Simulation summary

Formula	Symmetry	Method	Computed energy band gap [eV]
triclinic C$_{17}$H$_{16}$OS	P$\bar{1}$, triclinic	r²SCAN+rVV10	3.5